{"compound": "W solute at the Ir(111)∥bcc-Ta(110) CSL interface", "system": "most stable site, 1 solute atom per 0.77 nm² of interface area, commensurate at 6:5 surface cells, rotation 19.5°, ε(Ta) = 0.8% and -1.3%", "method": "r2SCAN", "remark": "an idealized interface, with no sites tried inside the Ta", "shortest W-Ir distance from the solute [Å]": 2.67, "Bader charge of the W solute [e]": 1.35, "Voronoi volume of the W solute [Å³]": 14.1}